GGA-PBEsol run on diffusion of the pair of substitutional P and a vacancy on Si sites along the (112)[1-10] symmetric tilt grain boundary in C11b WSi2 (remark: not checked against measurements) finished: segregation energy referenced to the identical defect in bulk WSi₂ (negative values favor segregation) = -2.04 eV